We ran r2SCAN on Y₂MoCrC₃ (#8) and found that its spin wave stiffness is 453 meV Å² and its exchange stiffness is 1.7 pJ/m.

When 2H-AgNiO2 (P63/mmc) is calculated with r2SCAN, the spin wave stiffness is 753 meV Å² and the exchange stiffness is 6.6 pJ/m.

When Ra2AcIrO6 (C2/m) is calculated with r2SCAN, the spin wave stiffness is 484 meV Å² and the exchange stiffness is 2.3 pJ/m.

We ran r2SCAN on Ag₄TeF₁₀ (#87) and found that its spin wave stiffness is 172 meV Å² and its exchange stiffness is 0.67 pJ/m.

When YCo₄Si₂ (#136) is calculated with r2SCAN, the spin wave stiffness is 451 meV Å² and the exchange stiffness is 11 pJ/m.

We ran r2SCAN on V3CrMn2 (P4/mmm) (remark: may be wrong, to judge by measurements) and found that its spin wave stiffness is 10800 meV Å² and its exchange stiffness is 47 pJ/m.

We ran r2SCAN on K3Pd2O4 (Cmcm) and found that its spin wave stiffness is 107 meV Å² and its exchange stiffness is 0.27 pJ/m.

We ran r2SCAN on KNa4Pd3F12 (Im-3) and found that its spin wave stiffness is 153 meV Å² and its exchange stiffness is 0.22 pJ/m.